Simulation summary

According to PET-MAD-S 1.6 (machine-learned potential), a neutral Se-on-Pd antisite in PdSe2 (space group Pa-3) (24-atom cell, Se-rich) has a defect formation energy of 1.5 eV. According to DFT (PBEsol), SiGe5N8 (space group I-4) (remark: doubtful) has a harmonic average of the effective mass of holes over crystal directions of 1.419 m0. According to DFT (PBEsol), the (10-11) CaAl2Si2-type BaCd₂As₂ surface (space group P-3m1) (13.9 Å thick film) has a surface energy σ of 0.7 J/m2. At the PBE+D3(BJ) level, AlGaCO (space group Pm) shows an average distance between Ga and its 4 nearest neighbours of 2.042 Å and an average distance between Al and its 4 nearest neighbours of 1.937 Å. At the revPBE level, the (010) surface of Ta2O5 (space group Cmmm) (6.6 Å film) (remark: doubtful: it includes the strain energy of another functional's geometry) shows a surface energy σ of 0.6 J/m2. At the HSE06@PBE level, the (010) surface of Na2AgIn3S6 (space group C2/m) (17.0 Å film) shows a CBM depth below vacuum of 3.4 eV. At the DFT (PBEsol) level, a neutral Cl-on-As antisite in Ca2AsCl (space group P3m1) (under +1.5% of biaxial strain in the (0001) plane (on the ordered crystal's own axes), 36-atom cell) shows an average outward movement of the atoms coordinating the defect site of 0.085 Å and a largest host-atom relaxation distance of 0.221 Å. At the DFT (PBE) level, TiVSi₄ (space group F222) shows a cell volume per atom of 13 A^3/atom. According to r2SCAN meta-GGA, a neutral arsenic-on-phosphorus antisite defect (AsP) in CuPt-ordered InP₀.₅As₀.₅ (space group R3m) (28 atoms/cell) has an average outward movement of the atoms coordinating the defect site of 0.061 Å and a largest host-atom relaxation distance of 0.062 Å. At the DFT (PBE) level, a (110) film of InSb (about 9 Å thick) shows a calculated energy band gap of 0.7 eV. According to DFT (PBEsol), the (010) TaNb₂C₃ surface (space group Immm) (6.7 Å thick film) has a mean nearest-neighbor separation of 2.149 Å, a separation of the film's two opposite outermost atomic planes of 4.616 Å and a minimum atomic pair distance r_min of 2.072 Å. At the PW91 level, the (001) surface of OsO2 (space group P42/mnm) (6.4 Å film) shows a work function Φ of 4.0 eV. According to DFT (PBE), the (100) PtIrGeSi surface (space group Pmn2₁) (5.4 Å thick film) has a mean density of states in a window of roughly ±0.2 eV centred on EF of 0.486 states/eV per atom. At the r2SCAN meta-GGA level, a tantalum substitutional on rhenium (TaRe) in cubic rhenium(VI) oxide (space group Pm-3m) (25% Ta substitution) shows a mean density of states in a window of roughly ±0.4 eV centred on EF of 0.196 states/eV per atom. At the WC level, the (001) B20 nickel monosilicide surface (9.0 Å thick film) (remark: doubtful: it includes the strain energy of another functional's geometry) shows a surface energy σ of 1.1 J/m2. At the DFT (PBE) level, In substituting for W (site 2 of 2) in W3MoSe8 (space group Imm2) (1 in 6) shows a calculated maximum gap around the Fermi energy of 0.475 eV and a calculated E_gap (HOMO-LUMO) of 0.000 eV. According to DFT-LDA, a film with its surfaces parallel to the (010) planes of zirconium(IV) oxide (slab thickness of about 8 Å) has a CBM depth below vacuum of 1.4 eV. At the PET-OMat-S (machine-learned potential) level, Ga₃As₂Sb (space group Imm2) shows a cell volume per atom of 26 A^3/atom. According to PET-OMat-S (machine-learned potential), In₂Ga₄As₅Sb (space group P3m1) has a second-order elastic constant C44 of 25.55 GPa, a Hill-averaged Poisson ratio of 0.267 and an empirically estimated Vickers hardness of 4.165 GPa. At the DFT (PBE) level, the (001) manganese disulphide surface (space group Pa-3) (10.9 Å thick film) shows a work function Φ of 4.9 eV. According to r2SCAN meta-GGA, a neutral vacant antimony site (VSb) in ZnSnAsSb (space group R3m) (28-atom supercell, referenced to the pure elements) has a defect formation energy of 1.5 eV. According to DFT (PBEsol), Li₂VMoO₄ (space group C2/m) has a minimum atomic pair distance r_min of 2.016 Å. According to r2SCAN meta-GGA, the (11-20) HfMoCN surface (space group P3m1) (4.5 Å thick film) (remark: doubtful: it includes the strain energy of another functional's geometry) has a surface energy σ of 2.8 J/m2. According to rev-vdW-DF2, an isolated sheet of GeSb₂Se₄ (space group R3m) (1-layer slab) has a mean nearest-neighbor separation of 2.777 Å, a vertical distance between the top and bottom atoms of 10.54 Å and an a-axis lattice constant of 3.981 Å. At the DFT (PBE) level, a neutral niobium-on-zirconium antisite defect (NbZr) (site 2 of 2) in Zr₃NbC₄ (space group R-3m) (32-atom supercell, referenced to the pure elements) (remark: doubtful: it includes the strain energy of another functional's geometry) shows a defect formation energy of 0.4 eV. At the DFT (PBEsol) level, the (11-20) PtCoO₂ surface (space group R-3m) (5.6 Å thick film) shows a mean nearest-neighbor separation of 1.879 Å, a separation of the film's two opposite outermost atomic planes of 4.248 Å and a minimum atomic pair distance r_min of 1.825 Å. According to r2SCAN meta-GGA, the (100) ordered W₀.₆Mo₀.₄ surface (space group C2/m) (6.4 Å thick film) (remark: doubtful: it includes the strain energy of another functional's geometry) has a surface energy σ of 3.8 J/m2. At the r2SCAN meta-GGA level, a nitrogen substitutional on carbon (NC) in Hf₂CSn MAX phase (space group P6₃/mmc) (12.5% N substitution) shows a mean density of states in a window of roughly ±0.4 eV centred on EF of 0.333 states/eV per atom. According to DFT (PBEsol), the (100) Fe₃PtNi₂ surface (space group C2/m) (3.8 Å thick film) has a surface energy σ of 2.6 J/m2. At the DFT (PBEsol) level, a gallium substitutional on cadmium (GaCd) (site 1 of 5) in Cd₅MgS₂Se₄ (space group P3m1) (6.67% Ga substitution) shows a calculated maximum gap around the Fermi energy of 0.628 eV and a calculated E_gap (HOMO-LUMO) of 0.000 eV. At the PET-OMAD-S (machine-learned potential) level, a neutral vacant niobium site (VNb) (site 1 of 2) in TiTa₃Nb₂N₆ (space group Pm) (24-atom supercell, referenced to the pure elements) shows a defect formation energy of 2.1 eV. As measured, GaP (zincblende, F-43m) has an electron affinity of 3.8 eV (298 K). According to revPBE+D3, the (10-10) wurtzite gallium monophosphide surface (space group P6₃mc) (6.7 Å thick film) has a CBM depth below vacuum of 3.6 eV.